DFT results

When an In atom (bonded to 5 O; 2.97 Å from the defect) at an O vacancy holding two H (charge 0; as two H on metals; the missing O was bonded to 2 Ga and 1 Zn; nearest metals Ga at 1.9 Å, Zn at 1.9 Å, Ga at 2.2 Å, Ga at 2.8 Å and In at 3.6 Å) in amorphous phase of In-Ga-Zn-O with 2:1:1 cation stoichiometry is calculated with HSE06 on r2SCAN geometries (remark: such values missed their lab check, which had only other elements; a learned potential made the glass; includes a lasting rearrangement of the glass), the ¹¹⁵In NMR quadrupolar coupling parameter C_Q is 196 MHz.
We ran DFT (r2SCAN) on In-site Bi in monoclinic Al$_7$InN$_8$ (Cm) (an ordered alloy) and found that its distance between Bi and its nearest neighbor N in the +2 charge state is 2.10 Å, its displacement of Bi from the lattice site in charge state +2 is 0.02 Å, its distance between Bi and its nearest neighbor N in the +1 charge state is 2.16 Å, its displacement of Bi from the lattice site in charge state +1 is 0.03 Å, its distance between Bi and its nearest neighbor N in the 0 charge state is 2.20 Å and its displacement of Bi from the lattice site in charge state 0 is 0.10 Å.
When a Ge monovacancy in zinc blende SiGe (an ordered alloy, charge -2, spin 1, about D2d symmetry, nucleus: Ge with 4 Si at 2.41 to 2.51 Å, 2.51 Å from the atom with the most spin, mean of 4 alike) is calculated with PBEsol on HSE06 geometries (remark: a lower, rearranged state exists; the state is in doubt; the isotropic part lacks core polarization), the ⁷³Ge Fermi contact hyperfine interaction is -14.4 MHz and the ⁷³Ge dipolar hyperfine constant T (A∥ = a$_{iso}$ + 2T) is -1.24 MHz.
We ran r2SCAN+rVV10 on the ligand transfer F* + HCl → Cl* + HF, which hands Cl to a top Al atom (originally bonded to 6 F) on 6-coordinate surface site on α-AlF$_3$(01-12) (1.92 nm² cell) and found that its bond length of the newly formed Cl–Al bond in the product state is 2.14 Å.
We ran r2SCAN-D4//ωB97X-D3(BJ) on an intermediate of the gas-phase ligand exchange Pt(CH3)3Cp + AlH3 → PtH(CH3)3 + AlH2Cp (singlet, with both the old and the new bonds) (remark: not checked against measurements) and found that its ΔH(298 K) relative to separated reactants is -146.8 kJ mol⁻¹.
When perovskite SrTiO$_3$:In,Ta (1 In_Ti + 1 Ta_Ti per 4 f.u.) (lowest arrangement found, stress-free, space group P1, pseudocubic axes a ≤ b ≤ c, single domain at 0 K and fixed strain) is calculated with DFT (LDA) (remark: the same calculation in r2SCAN+rVV10 missed its lab check; the cell is polar, so this may be a frozen ferroelectric's response; omits the quantum motion that keeps real SrTiO3 non-polar), the dielectric constant along c between fields of ±1 MV/cm is 77.1, the P$_{ind}$ (1 MV/cm, c axis, stiffer polarity) is 5.86 μC/cm2, the charged energy density at 1 MV/cm along c, in the less polarisable sense is 2.82 J/cm³, the field-induced polarization at 1 MV/cm along c (softer field polarity) is 7.62 μC/cm2 and the volumetric energy density stored on charging to 1 MV/cm along c with the softer bias polarity is 3.68 J/cm³.
When O-site Te in beta-Ga$_2$O$_3$ (C2/m) (charge 0, on the O site with 3 Ga at 1.84 to 1.94 Å, atom: O with 4 Ga at 1.90 to 2.13 Å, 2.9 Å from the defect) is calculated with DFT (r2SCAN), the QTAIM atomic charge of O in the ground state is -1.31 e and the change in O Bader charge relative to the perfect crystal is 0.00 e.
We ran DFT (r2SCAN) on Al at the Σ9 (111)/(-1-15)[1-10] asymmetric tilt grain boundary in fcc Cu (1.0 solute atoms per nm²) (remark: this method missed its lab check; a lower structure may exist) and found that its minimum segregation energy over all sites, relative to the most stable bulk Cu site (negative if bound) is -0.16 eV.
When MoOI$_4$* → MoOI$_3$* + I* on the Si-terminated (10-11) surface of hexagonal MoSi$_2$ is calculated with r2SCAN+rVV10//rev-vdW-DF2 (remark: the same calculation in rev-vdW-DF2 missed its lab check; the saddle has no imaginary mode on a rigid slab; the saddle is mainly another motion than the bond's breaking; further bonds break past the saddle), the activation energy (E$_a$) relative to the adsorbed reactant state is 0.11 eV and the E$_a$,app (from the gas-phase reactant) is -4.28 eV.
When a single Sc_Si defect 4.4 Å beneath the Si-terminated (111) surface of C54-TiSi$_2$ (axes a < b < c) is calculated with rev-vdW-DF2 (remark: the clean surface is partly reconstructed), the vertical position of Sc above the clean surface's outermost atoms is -4.28 Å, the Δr(Sc) relative to the lattice site is 0.12 Å, the Sc–Si nearest-neighbour distance is 2.61 Å, the Sc–Ti nearest-neighbour distance is 2.71 Å, the partial charge on Sc from Bader analysis is 1.17 e and the largest atomic displacement in the host lattice is 0.23 Å.
When the gas-phase reaction CH3NHCH2CH2N(CH3)CH3 → CH3N(CH2)CH3 + CH3NHCH2 is calculated with a collision-limit estimate on ωB97M(2)//PBE0-D3(BJ) with Lindemann falloff (remark: not checked against measurements), the upper-limit log10 k (k in s⁻¹) at 300 °C with 100 Pa of N$_2$ as bath gas is -7.1.
We ran rev-vdW-DF2 on the dissociation of adsorbed Hf(N(CH$_3$)$_2$)4 into adsorbed Hf(N(CH$_3$)$_2$)3 and N(CH$_3$)$_2$ on Hf/N-terminated HfN(100) (remark: this method missed its lab check; the program warned about an electronic state) and found that its activation energy (E$_a$) relative to the adsorbed reactant state is 0.64 eV and its E$_a$,app (from the gas-phase reactant) is -2.53 eV.
When orthorhombic IrSi (Pnma) is calculated with RPBE on rescaled r2SCAN geometries (remark: not checked against measurements), the area-normalized bulk ballistic conductance G$_{bal}$/A along [001] at 300 K is 0.325 ×10¹⁵ S/m².
When Al-site Si in α-Al$_2$O$_3$ (charge -1, no free-carrier scattering, averaged over directions) is calculated with HSE06 (partly with r2SCAN force constants) + T-matrix and Boltzmann transport (remark: the same calculation in r2SCAN missed its lab check on dopants that give free carriers; the defect's scattering is probably a little low), the defect density required to reduce the lattice thermal conductivity by 10% at 300 K is 2.3e+19 cm⁻³ and the defect density required to reduce the lattice thermal conductivity by 50% at 300 K is 3.8e+20 cm⁻³.
We ran DFT-PBEsol on a (111)-oriented SrTiO$_3$/LaScO$_3$ perovskite superlattice (3 and 1 cation planes in turn, stress-free, space group P1, pseudocubic axes a ≤ b ≤ c, single domain at 0 K and fixed strain) (remark: the same calculation in r2SCAN+rVV10 missed its lab check; the cell is polar, so this may be a frozen ferroelectric's response; omits the quantum motion that keeps real SrTiO3 non-polar) and found that its finite-field dielectric constant along the stacking direction between ±1 MV/cm is 93.9, its polarization induced by 1 MV/cm (normal to the layers, in the stiffer sense) is 7.76 μC/cm², its energy density stored at 1 MV/cm (normal to the layers, in the stiffer sense) is 3.90 J/cm³, its polarization induced by 1 MV/cm (normal to the layers, in the softer sense) is 8.69 μC/cm² and its energy density stored at 1 MV/cm (normal to the layers, in the softer sense) is 4.49 J/cm³.
When a polar o-phase (Pca21) HfO$_2$ (001) film with 6 layers of metal ions and vacuum on both sides (polar axis c, with 1 × (F⁻ added on the positive face and H⁺ added on the negative face) per 26 Å² cell) is calculated with r2SCAN+rVV10 (remark: the same calculation in HSE06 missed its lab check; sensitive to the arrangement of H; the k-mesh can miss a band edge), the depth of the bulk valence band maximum below the vacuum level of the positive polar face is 6.77 eV and the IP (bulk VBM, P⁻ surface) is 6.86 eV.